Computed values

crystal; symmetry; method; result
trigonal BaMnO₆W; P312; r2SCAN+U; "shear modulus 43.2 GPa; Young's modulus 114 GPa; Poisson ratio 0.32; density 6.01 g/cm³; hydrostatic bulk modulus 95.7 GPa; universal anisotropy index 1.4"
rhombohedral Ag₂Br₆KSb; R3; r2SCAN+rVV10; "electron mass (in the ab plane) 0.81 m_e; electron mass (along c) 2.8 m_e"